Calculated properties

r2SCAN predicts that LaPt in P63/mmc has a magnetic moment of 0.00 μB/atom.
r2SCAN predicts that CoPtIn in Cmcm has a magnetic moment of 0.73 μB/atom.
r2SCAN+rVV10 gives SiO₂ in P3₁21 a magnetic moment of 0.00 μB/atom.
r2SCAN+U predicts that Ca₃ZnCoO₆ in R3̄c has a magnetic moment of 0.00 μB/atom.
r2SCAN predicts that LiScVO4 in Cmcm has a magnetic moment of 0.00 μB/atom.
HSE06 gives Sr₂Fe₃O₆Te in I4/mmm a magnetic moment of 0.00 μB/atom.
r2SCAN predicts that Co2AlSi2 in P3m1 has a magnetic moment of 0.00 μB/atom.
r2SCAN gives Sr5GeP2 in I-4 (remark: the magnetic order is undecided) a magnetic moment of 0.03 μB/atom.
r2SCAN+rVV10 predicts that Ga3S7 in P21 has a magnetic moment of 0.00 μB/atom.
r2SCAN predicts that YIrB in P2₁/c has a magnetic moment of 0.00 μB/atom.
r2SCAN predicts that SrW₅Si₃ in Pmma (remark: the magnetic order is undecided) has a magnetic moment of 0.01 μB/atom.
r2SCAN gives NaSrGeRuO₆ in P4/nmm a magnetic moment of 0.00 μB/atom.
r2SCAN predicts that Hg₂SeS₄ in C2 has a magnetic moment of 0.00 μB/atom.
r2SCAN+U predicts that LiFe₅O₄F₈ in Cmmm has a magnetic moment of 0.00 μB/atom.
r2SCAN predicts that VCoAs in Pnma has a magnetic moment of 0.00 μB/atom.
r2SCAN predicts that CaMg₁₅Si₈ in F4̄3m has a magnetic moment of 0.00 μB/atom.